Simulation summary

Formula  Symmetry  System  Functional  Remark  Result
amorphous InGaZnO4 cooled from the melt at 3 K/ps  -  Ga atom (bonded to 5 O; to 4 O without the defect; 2.34 Å from the defect) at interstitial H (charge +1; as a hydroxyl; nearest metals Ga at 2.3 Å, Ga at 2.6 Å, In at 2.8 Å, Zn at 2.9 Å and In at 3.0 Å)  r2SCAN  such values missed their lab check; a learned potential made the glass; includes a lasting rearrangement of the glass  C_Q (e²qQ/h) of ⁷¹Ga -18.5 MHz; asymmetry parameter η of the electric field gradient tensor 0.59
low-cristobalite SiO2(101) (single-silanol coverage: 4.9 nm⁻²)  -  band of the O-H stretch of OH bonded to Si (one mode per cell) at the reacting site before the step Zn-O-H* + HfCl4 → Zn-O-HfCl3* + HCl (earlier: ZnMe2 binds at O-H and loses Me as CH4, then H2O replaces the grafted group's Me with OH, releasing CH4), 1.6 nm² cell  rev-vdW-DF2  not checked against measurements  IR intensity per cell from the dynamic dipole normal to the surface 4.6 km/mol
Ti  P63/mmc  vacancy-trapped sulfur, S next to 10 Ti  RPBE on rescaled r²SCAN geometries  not checked against measurements  Eb of interstitial S to the vacancy (no ZPE, Eb > 0 for attraction) 1.22 eV; vacancy trap binding energy for the sulfur interstitial (attraction positive, r2SCAN ZPVE included) 1.25 eV
pre-reaction complex of the gas-phase protolysis Sn(CH3)3F + HF → Sn(CH3)2F2 + CH4  -  singlet  ωB97X-D3(BJ)  -  H-C bond distance (bond that forms during the reaction) 3.37 Å; bond order (Mayer) of the H–C bond formed on going from reactants to products 0.00
Ge  Fd-3m  ordered alloy formed by replacing 1 out of every 16 Ge atoms with Si, neutral Ge15Si cell of symmetry F-43m, in shear on (111) along [11-2], other stresses relaxed  PBEsol  -  true shear stress at a shear strain of 21% 4.79 GPa; true shear stress at a shear strain of 24.5% 4.84 GPa; true shear stress at a shear strain of 28% 4.80 GPa; true shear stress at a shear strain of 31.5% 4.58 GPa
Ni2Si  Pnma  magnesium atom occupying a silicon lattice site  r2SCAN  not checked against measurements  dissolution energy of Mg with elemental bulk Mg and Si as reference states 1.15 eV
additional O atom in a-Zr41Si11N48  -  in one cell, at the highest saddle of the easiest endless path, with nearby atoms Zr 2.01, Zr 2.04, Zr 2.14 Å away  r2SCAN  a learned potential made the glass  q_Bader(O) -1.35 e; rough estimate of the partial volume of oxygen 8.8 Å3; shift in the cell's net magnetic moment on O addition 0.87 Bohr magnetons; maximum atomic displacement in the host (occurring for Si) 0.57 Å
Si vacancy defect near the (111) Si/SiO2 interface  -  1.5 Å into the Si from interface 2, at a site bonded to 4 Si  HSE06  one site in one model; includes a wider rearrangement of the stack; the carrier is trapped on other atoms nearby; this method missed its lab check  vertical transition level relative to the Si valence band maximum, q = 0 → -1 1.23 eV; ionic relaxation energy in charge state -1 after a vertical transition from charge state 0 0.17 eV; vertical transition level relative to the Si valence band maximum, q = -1 → 0 0.87 eV; ionic relaxation energy in charge state 0 after a vertical transition from charge state -1 0.19 eV; configuration coordinate displacement ΔQ for the 0/-1 transition 2.7 amu^½ Å